Computed values

## HfGeO4(010) slab (P2_12_12, No. 18), thickness t = 10.0 Å
DFT (LDA) results
calculated band gap: 2.95 eV

## Cs6AgAu3I2 (C2, No. 5)
WC results
hole mass (harmonic mean over directions): 2.526 m_e